Calculations on the 8-formula-unit SrTiO3 perovskite supercell with 4 Ca substituted for Sr (single SQS, (111) film under -2% biaxial strain, space group P1) with PBEsol (remark: not checked against measurements; the perovskite cell's tilts and polarity may come from its cation order) yield a strain energy relative to the stress-free cell of 49.4 meV per formula unit.